DFT results

[r2SCAN+rVV10] alpha-germanium selenide, potassium substituting for germanium (K(Ge)) (remark: this charge state isn't settled): nearest-neighbour K–Se distance, charge state -1 = 3.09 Å, K dopant offset from the lattice site at q = -1 = 0.63 Å